DFT results

compound; space group; case; method; remark; result
C7H3F2As; #11; -; LDA; -; computed direct band gap 2.544 eV
Co8Fe4Si3Ge; Pm-3m; -; PBEsol; -; computed E_g 0.0 eV
HfRu2Cu; P4/mmm; -; LDA; -; E_f -0.2 eV/atom
GaMnMoC; #164; -; HSE06; -; "density of states within about 0.2 eV of the Fermi energy 0.255 states/eV per atom; spin polarisation in the vicinity of the Fermi level 10.56 %; highest spin magnetic moment among all atomic sites 3.333 Bohr magnetons"
FeNi9Zn2; P4/mmm; at 5 GPa; r2SCAN; -; "density of states within about 0.4 eV of the Fermi energy 0.732 states/eV per atom; spin polarisation in the vicinity of the Fermi level -50.09 %; highest spin magnetic moment among all atomic sites 3.089 Bohr magnetons"
NiCo4RhRu2; #123; -; r2SCAN; doubtful; atomic volume 12 Å3/atom
UAuSb2; P4/nmm; +2% biaxial strain in the (001) plane; SevenNet-0 (machine-learned potential); -; atomic volume 24 Å3/atom
PtCdF6; #163; -; PBEsol; doubtful; harmonic average of the effective mass of holes over crystal directions 6.087 mₑ
MnCo2Cu4Pt; Fmm2; -; r2SCAN; -; computed E_g 0.0 eV
ZrCdO3; #62; -; DD-RSH-CAM; -; computed E_g 4.9 eV
CuPd2CaSrGe3; #1; +1% uniaxial strain along [001]; PBEsol; -; "density of states within about 0.4 eV of the Fermi energy 0.567 states/eV per atom; E_strain 0.290 meV/atom; applied uniaxial stress (σ > 0 for tension) 0.534 GPa"
BC2V6; #148; -0.5% biaxial strain in the (0001) plane; r2SCAN; -; strain along the (0001) plane normal 0.207 %
Cu3Si; #225; on the lattice of Fe3Si; PET-OMat-S (machine-learned potential); -; "c11 218.3 GPa; c12 232.8 GPa; c44 128.5 GPa"
CdHgSeTe; #115; -; Stillinger-Weber (force field); -; "Hill shear modulus 19.89 GPa; isotropic Young's modulus in the Voigt–Reuss–Hill (VRH) scheme 52.29 GPa; c11 74.92 GPa; c12 28.41 GPa; c13 36.94 GPa; c33 67.81 GPa"
Ga4PtIrSr2; #38; -; MS-PBEl; doubtful: it includes the strain energy of another functional's geometry; E_f -0.6 eV/atom
Ca6Mg2CN; P4/mmm; at 0.5 GPa; HSE06; -; density of states within about 0.2 eV of the Fermi energy 0.660 states/eV per atom